1. isolated Pd adatom on siloxane-terminated α-quartz SiO2(0001): r2SCAN+rVV10 shortest interatomic distance to O at the equilibrium adsorption site (lowest in energy) 2.25 Å, zad − z_top(clean) at the lowest-energy site 1.94 Å, Bader partial charge at the energetically preferred site 0.03 e, absolute Hirshfeld spin moment of the adatom at its most stable site 0.00 μB
2. Ir atom inserted into amorphous Y2O3, in the +2 charge state, mean over the most stable site of each cell: DFT-r2SCAN (remark: a learned potential made the glass) Bader partial charge of iridium 0.76 e, N↑ − N↓ 1 μB